Simulation summary

gaseous BiPh (name: phenylbismuth) was studied in CCSD(T)//ωB97X-D3(BJ) (remark: not checked against measurements), where its vertical ionization energy equals 7.29 eV, its adiabatic ionization energy equals 7.30 eV, its vertical electron affinity equals 1.21 eV, its adiabatic electron affinity equals 1.33 eV and its anion vertical detachment energy equals 1.28 eV.
gaseous Ga(vinyl)2 (name: divinylgallium) was studied in PBE0-D3(BJ)//ωB97X-D3(BJ) (remark: not checked against measurements), where its vertical ionization energy equals 7.16 eV, its adiabatic ionization energy equals 6.01 eV, its vertical electron affinity equals 0.66 eV, its adiabatic electron affinity equals 1.19 eV and its anion vertical detachment energy equals 1.58 eV.
Within PBE0-D3(BJ)//ωB97X-D3(BJ), gaseous InCl(OtBu) (name: (tert-butoxo)chloroindium) (remark: not checked against measurements) is found to have a vertical ionization energy of 8.26 eV, a vertical electron affinity of 2.19 eV, an adiabatic electron affinity of 2.85 eV and an anion vertical detachment energy of 3.34 eV.
gaseous GeCl2(OMe) (name: dichloro(methoxo)germanium) was studied in B2GP-PLYP-D3(BJ)//ωB97X-D3(BJ) (remark: not checked against measurements), where its vertical ionization energy equals 9.09 eV, its adiabatic ionization energy equals 7.96 eV, its vertical electron affinity equals 2.41 eV, its adiabatic electron affinity equals 3.48 eV and its anion vertical detachment energy equals 4.28 eV.
Within ωB97M-V//ωB97X-D3(BJ), gaseous ZnEt(CF3) (name: ethyl(trifluoromethyl)zinc) is found to have a vertical ionization energy of 9.93 eV.
gaseous VO2Br (name: bromodioxovanadium) was studied in PBE0-D3(BJ)//ωB97X-D3(BJ) (remark: not checked against measurements), where its vertical ionization energy equals 11.04 eV, its adiabatic ionization energy equals 10.70 eV, its vertical electron affinity equals 2.77 eV and its adiabatic electron affinity equals 3.13 eV.
gaseous AgBr (name: silver monobromide) was studied in CCSD(T)//ωB97X-D3(BJ) (remark: includes a large, rough spin-orbit shift), where its vertical ionization energy equals 9.40 eV.
gaseous Si(tBu)Cl2 (name: (tert-butyl)dichlorosilicon) was studied in ωB97M-V//ωB97X-D3(BJ) (remark: not checked against measurements), where its vertical ionization energy equals 7.96 eV, its adiabatic ionization energy equals 6.91 eV, its vertical electron affinity equals 1.43 eV and its anion vertical detachment energy equals 2.97 eV.
Within ωB97M-V//ωB97X-D3(BJ), gaseous GaHMe (name: hydrido(methyl)gallium) (remark: not checked against measurements) is found to have a vertical ionization energy of 7.42 eV, an adiabatic ionization energy of 6.38 eV, a vertical electron affinity of 0.58 eV, an adiabatic electron affinity of 1.03 eV and an anion vertical detachment energy of 1.35 eV.
Within ωB97M-V//ωB97X-D3(BJ), gaseous IO2 (name: iodine dioxide) (remark: not checked against measurements; spin-contaminated) is found to have a vertical ionization energy of 10.04 eV and an adiabatic ionization energy of 10.02 eV.
gaseous SiH3 (name: silyl radical) was studied in PBE0-D3(BJ)//ωB97X-D3(BJ) (remark: not checked against measurements), where its vertical ionization energy equals 8.96 eV, its vertical electron affinity equals 0.84 eV and its anion vertical detachment energy equals 1.76 eV.
Within CCSD(T)//ωB97X-D3(BJ), gaseous TiHCl2 (name: dichlorohydridotitanium) (remark: not checked against measurements) is found to have a vertical ionization energy of 9.06 eV, a vertical electron affinity of 1.48 eV, an adiabatic electron affinity of 1.72 eV and an anion vertical detachment energy of 2.13 eV.
Within B2GP-PLYP-D3(BJ)//ωB97X-D3(BJ), gaseous BCl3(NMe3) (name: trichloro(trimethylamine)boron) (remark: not checked against measurements) is found to have a vertical ionization energy of 10.01 eV and an adiabatic ionization energy (the cation is in loosely held pieces) of 8.79 eV.
Within B2GP-PLYP-D3(BJ)//ωB97X-D3(BJ), gaseous CoCp(NH3) (name: ammine(cyclopentadienyl)cobalt) (remark: not checked against measurements) is found to have a vertical ionization energy of 6.14 eV and an adiabatic ionization energy of 6.15 eV.
Within ωB97M-V//ωB97X-D3(BJ), gaseous OsOF (name: fluorooxoosmium) (remark: not checked against measurements; spin-contaminated) is found to have a vertical ionization energy of 9.58 eV.
gaseous La(SiH3)3 (name: tris(silyl)lanthanum) was studied in r²SCAN-D4//ωB97X-D3(BJ) (remark: not checked against measurements), where its vertical ionization energy equals 7.72 eV, its adiabatic ionization energy (the cation is rearranged) equals 5.71 eV, its vertical electron affinity equals 1.53 eV, its adiabatic electron affinity equals 1.75 eV and its anion vertical detachment energy equals 1.78 eV.